PBE0 predicts that ScAlF6 (space group Fm-3m) has a theoretical band gap of 10.0 eV.
the study of adsorption in HSE06 (starting from r²SCAN's structures) gives the (11-1) surface of BiO2 (space group C2/c) (slab: large) an adsorption energy of OH by HSE06 of 1.30 eV.
r2SCAN meta-GGA gives KBa7Bi3Se3 (space group R3) a density of 5.63 g/cm³, an energy above competing phases of 61 meV/atom and a cohesive energy of 3.69 eV/atom.
r2SCAN meta-GGA predicts that NaBa3CaSiS4 (space group I-4) has a volume of 29 Å³/atom.
r2SCAN meta-GGA gives IrGaGe (space group F-43m) an energy of formation of -0.3 eV/atom.
r2SCAN meta-GGA predicts that the CsCl-type OsSi (110) surface has a surface energy of 1.9 J/m2.
r²SCAN+rVV10 predicts that AgW19Te6Se32 (space group R3) has a bulk modulus of 31 GPa.
r²SCAN+rVV10 gives NaGaAlF7 (space group Cmcm) (NSP calculation) a volume of 10 Å³/atom.
r2SCAN meta-GGA gives H_i in Os2Al2Si (space group I4mm) (remark: may include the filling of a band) a binding energy of one added H atom of -1.46 eV.
the study of a defect in DD-RSH-CAM (with r²SCAN's lattice and size correction) predicts that V_O in MgHfO3 (space group R-3) has an anion vacancy's donor level below the conduction-band bottom, by DD-RSH-CAM of 2.87 eV, a defect's acceptor level by DD-RSH-CAM, above the valence-band top of 7.11 eV and a defect's deepest level by DD-RSH-CAM, from the nearer band edge of 3.76 eV.
r2SCAN meta-GGA predicts that sinoite (Si2ON2) has an electronic permittivity by r2SCAN of 3.19.
HSE06, as a correction to r²SCAN+U+rVV10 predicts that the MoF3 (310) surface (space group Pm-3m) (remark: the crystal distorts in a learned potential) has an ionisation energy by HSE06 of 7.54 eV and an electron affinity by HSE06 at the most stable face of 3.46 eV.